First-principles data

According to HSE06 ΔSCF on r2SCAN+rVV10 geometries, a C atom (in C9H16HfN2; bonded to 3 H and N; one of 3 alike) of the adsorbed product of the step O-Hf(C5H5)(NMe2)2* + O → O-Hf(C5H5)(NMe2)(NMeCH2)* + OH (earlier: HfCp(NMe2)3 binds at O-H and loses NMe2 as HNMe2) on hydroxylated monoclinic HfO2(-111), with 2.3 terminal OH and 2.3 bridging OH per nm² (coverage 0.76 per nm²) (remark: its lab check passed, but had no case like this; the product may have lower forms) has a binding energy E_b of the carbon 1s level with respect to the vacuum level of the surface without adsorbates (calibrated to one measured line) of 290.34 eV.
At the HSE06-D3(BJ)//r2SCAN+rVV10 level, the reaction O-H* + Al2Me6 → O-Al2Me5* + CH4 (first ligand exchange) on α-cristobalite SiO2(101) slab with 4.9 single Si–OH groups per square nanometer of surface (1.63 nm² surface cell) (remark: not checked against measurements) shows an E(pre-reaction complex) − E(surface) − E(gas-phase reactant) of -0.75 eV, an energy of the separated products relative to the separated reactants of -2.52 eV, an E_rxn at the preferred site among those considered (non-interacting reactants to non-interacting products) of -2.73 eV, a ΔE_rxn from separated reactants to products still adsorbed on the surface of -2.67 eV and a gaseous product desorption energy of 0.16 eV.